Compound; Symmetry; Functional; Result
orthorhombic Ta₆Mo₅Si (tantalum molybdenum silicide); Immm; DFT-r2SCAN; calculated Eg^SOC 0.00 eV
trigonal ordered Cs₁.₅Rb₀.₅CdH₄; P3̄m1; DFT-r2SCAN; average electron effective mass 0.53 m₀